{"formula": "palladium silicide (Pd₂Si)", "sg": "P4/nmm", "case": "germanium replacing silicon (Ge_Si), 1 in every 8 substituted", "xc": "LAK", "remark": "doubtful: it includes the strain energy of another functional's geometry", "substitutional energy [eV]": 0.3}
{"formula": "Y₃Si", "sg": "Pnma", "case": "(010) facet, thickness t = 13.6 Å", "xc": "r2SCAN+SOC", "electronic density of states near the Fermi level (within about 0.2 eV) [states/eV per atom]": 1.078}